Computed values

formula & system & functional & remark & formation energy with the Fermi level at midgap [eV] \\
\hline
chalcopyrite BeGeP₂ & Be-site Al, at the allowed chemical potentials that minimize its formation energy & r2SCAN with HSE06 band edges & further charges may be stable & 0.26 \\